First-principles data

Task: estimate the DD-RSH-CAM result for a K interstitial defect in rutile tin(IV) oxide (P4₂/mnm).
Answer: charge-state transition level (0/+1) under the CBM 0.03 eV

Q: What does r2SCAN with HSE06 band edges give for P on Si's site in 4H-SiC (P63mc) (site 2a at 0 0 0) (remark: further charges may be stable)?
A: The charge-state transition level (0/+1) under the CBM is 0.05 eV.
In the lab, SiC (4H, P63mc) shows a defect level below the conduction band of 53 meV (for P, 300 K, donor, hexagonal site).

Q: What does r2SCAN with HSE06 band edges give for Sn incorporated on the Ga sublattice in IGZO (ZnInGaO₄) (R3m) (remark: further charges may be stable)?
A: The charge-state transition level (0/+1) under the CBM is 0.03 eV.

Task: estimate the r2SCAN with HSE06 band edges result for C incorporated on the In sublattice in bixbyite indium sesquioxide (Ia3̄) (24d site (0.28, 0, 0.25)).
Answer: charge-state transition level (0/+1) under the CBM 0.03 eV

Q: What does r2SCAN with HSE06 band edges give for Pm incorporated on the Zn sublattice in wurtzite zinc monoxide (P6₃mc) (remark: further charges may be stable; 4f levels left out)?
A: The charge-state transition level (0/+1) under the CBM is 0.03 eV.

Q: What does r2SCAN with HSE06 band edges give for Hf on Ba's site in tetragonal BaTiO3 (P4mm) (remark: further charges may be stable; By its imaginary polar vibration the perfect crystal would distort at 0 K, and these numbers are for the undistorted form)?
A: The charge-state transition level (+1/+2) under the CBM is 0.00 eV and the charge-state transition level (0/+1) under the CBM is 0.00 eV.